crystal  symmetry  system  method  remark  ideal strength under uniaxial strain (first maximum of the true stress) [GPa]  engineering tensile strain at peak stress [%]  ideal strength σ_max normalised to the longitudinal elastic modulus
germanium  Fd-3m, no. 227  uniaxial strain εzz, z ⊥ (100), εxx = εyy = εxy = 0  DFT-r2SCAN  not checked against measurements  18.3  30  0.147